Calculated properties

Calculations on TaRuC in P6̄2m with GGA-PBEsol yield a C33 of 461.7 GPa, a C44 of 144.7 GPa, a polycrystalline Poisson's ratio ν (Hill average) of 0.338, a longitudinal wave velocity of the polycrystalline aggregate of 5.973 km/s, an isotropic aggregate V_S of 2.956 km/s and a Debye temperature derived from elastic moduli of 437.1 K. Calculations on MgHgTe2 in P3m1 with r2SCAN meta-GGA yield a formation energy from the elements of -0.61 eV atom⁻¹. With r2SCAN meta-GGA, we obtain for BaCa₂F₆ in Immm (constrained to the BaPb₂F₆ lattice) a lowest Γ-point phonon frequency excluding acoustic modes (imaginary reported as negative) of -35.10 cm-1, an average ε_∞ of 2.128 and an orientationally averaged refractive index in the long-wavelength limit of 1.459. Calculations on TaVW₂ in Imm2 with GGA-PBEsol yield a K_0 of 257 GPa. Calculations on HfSn2S5Se in Cm (-3% uniaxial strain along [001]) with rVV10 (remark: without LO-TO splitting) yield a top zone-centre optical mode of 311 cm-1. With DD-RSH-CAM, we obtain for RbGaBr₂Cl in P1̄ a calculated band gap of 6.28 eV. Calculations on Pd₅In₇ in I4mm with r2SCAN meta-GGA yield a lowest Γ-point phonon frequency excluding acoustic modes (imaginary reported as negative) of 55.61 cm-1. Calculations on Tl₂HSeBr in P2₁/m ((001) plane strained biaxially by -1.2%) with GGA-PBEsol yield a strain-induced change in total energy of 0.578 meV/atom and a mean biaxial stress (tension positive) of -0.301 GPa. Calculations on Sr₂YLaIr in P4/mmm with GGA-PBEsol yield a lowest Γ-point phonon frequency excluding acoustic modes (imaginary reported as negative) of 44.07 cm-1. With RPA@r2SCAN, we obtain for TiIr in Cmmm a formation energy from the elements of -0.89 eV atom⁻¹. With PET-OMat-S (machine-learned potential), we obtain for Cu₂Al₃ in P3̄m1 (applied [112̄0]–[0001] shear of +1.2%) a lowest Γ-point phonon frequency excluding acoustic modes (imaginary reported as negative) of 117.2 cm-1. Calculations on ordered ZnS₀.₂₅Se₀.₇₅ in Cm ((001) plane strained biaxially by -1.5%) with Stillinger-Weber (force field) yield a strain-induced change in total energy of 3.617 meV/atom and a mean biaxial stress (tension positive) of -1.797 GPa. With GGA-PBEsol, we obtain for Mg₂HgZn₅Te₈ in P3m1 a C13 of 27.89 GPa, a C33 of 83.71 GPa, a C44 of 13.91 GPa, a polycrystalline Poisson's ratio ν (Hill average) of 0.325, a longitudinal wave velocity of the polycrystalline aggregate of 3.511 km/s and an isotropic aggregate V_S of 1.789 km/s. Calculations on RbKAgTiOF₅ in Imm2 with HSE06 hybrid DFT (remark: without LO-TO splitting) yield a top zone-centre optical mode of 894 cm-1. Calculations on MnHfSb₂ in P3̄m1 with PBEsol+DMFT yield a calculated band gap of 0.00 eV. Calculations on MgLaPtAu in R3m with PET-MAD-S 1.6 (machine-learned potential) yield a formation energy from the elements of -0.93 eV atom⁻¹.